Task: estimate the r²SCAN result for the (N(Si) + Fᵢ) complex in c-Si (charge 0, C1 but nearly Cs symmetry, atom: the defect's N, with 3 Si as neighbours).
Answer: single-atom (Einstein) wavenumber (stiffest axis, with all other atoms held) 623 cm-1, single-atom (Einstein) wavenumber (middle axis, with all other atoms held) 608 cm-1 and single-atom (Einstein) wavenumber (softest axis, with all other atoms held) 432 cm-1

Task: estimate the PBEsol at r2SCAN's lattice result for the (S(O) + Fᵢ) complex in quartz (SiO₂) (P3₂21) (charge 0, C1 symmetry, atom: the defect's F, with 1 Si as neighbours).
Answer: single-atom (Einstein) wavenumber (stiffest axis, with all other atoms held) 673 cm-1